Task: estimate the r2SCAN+rVV10 result for In2AlSb3 in I-4m2.
Answer: bulk modulus B 50 GPa

Q: What does r2SCAN+rVV10 give for Sr2Ag2SbP in P-6m2?
A: The bulk modulus B is 56 GPa.

Task: estimate the r2SCAN result for RhPd2Ga8 in C2/m.
Answer: bulk modulus B 101 GPa

Q: What does r2SCAN+rVV10 give for C20H26CoF8N4O10 in P-1?
A: The bulk modulus B is 18 GPa.

Task: estimate the r2SCAN result for HfSb in Cmcm.
Answer: bulk modulus B 105 GPa

Q: What does r2SCAN give for Sc4Sb3 in I-43d?
A: The bulk modulus B is 76 GPa.

Q: What does r2SCAN+rVV10 give for BaSrAuSb in F-43m?
A: The bulk modulus B is 39 GPa.

Task: estimate the r2SCAN result for Na3Mg2SbO6 in C2/m.
Answer: bulk modulus B 107 GPa

Task: estimate the r2SCAN result for Sc2PdSi in P2_1/m.
Answer: bulk modulus B 103 GPa

Q: What does r2SCAN give for Fe2TeSe3 in Pm?
A: The bulk modulus B is 57 GPa.

Q: What does r2SCAN give for W2CoP3 in C2/m?
A: The bulk modulus B is 203 GPa.

Task: estimate the r2SCAN result for Ag2NiTi2S6 in P-31m.
Answer: bulk modulus B 69 GPa

Q: What does r2SCAN give for YPtAuZn in R3m?
A: The bulk modulus B is 106 GPa.

Q: What does r2SCAN+rVV10 give for Ca2Bi3 in Immm?
A: The bulk modulus B is 43 GPa.

Task: estimate the r2SCAN result for La3CuAl2O9 in P-3m1.
Answer: bulk modulus B 203 GPa

Q: What does r2SCAN give for NbPt9In2 in P4/mmm?
A: The bulk modulus B is 231 GPa.